Calculated properties

## CoNiCuAl3 (010) surface (Amm2, no. 38), film thickness 8.2 Å
DFT (r2SCAN) results
surface energy: 1.6 J/m2

## InAlO3 (R3c, no. 161), silicon atom occupying an aluminum lattice site, 1 of 8 replaced
DFT-PBEsol results
lattice constant a: 5.160 Å
lattice constant c: 13.24 Å
mean distance from the doped site to its 6 nearest neighbours: 1.833 Å
change in volume per atom: -0.359 %

## Bi2Te3, zinc atom occupying a bismuth lattice site in a sheet, 25% Zn doping
WC results
remark: doubtful
work function: 5.5 eV

## ordered Sc0.5In0.25Al0.25N (P3m1, no. 156), neutral scandium antisite on the aluminum site, 32-atom host supercell, chemical potentials taken from the elemental phases
DFT-PBEsol results
formation energy: -1.3 eV

## TiCoNiSi3 (R3m, no. 160), scandium atom occupying a titanium lattice site, biaxially strained by -1% in the ordered crystal's own (0001) plane, 1 out of 4
DFT-PBE results
lattice constant a: 3.802 Å
lattice constant c: 19.91 Å
mean distance from the doped site to its 10 nearest neighbours: 2.665 Å
change in volume per atom: 0.979 %

## ordered AlAs0.5Sb0.5 (11-20) surface (P3m1, no. 156), film thickness 4.2 Å
HSEsol results
calculated smallest direct gap: 2.455 eV

## Na3BSe2S (Cc, no. 9)
r²SCAN+D3(BJ) results
electron effective mass: 1.45 m_e

## TiCrO4 (100) surface (Cmmm, no. 65), film thickness 12.7 Å
optB88-vdW results
remark: doubtful: it includes the strain energy of another functional's geometry
surface energy: 1.0 J/m2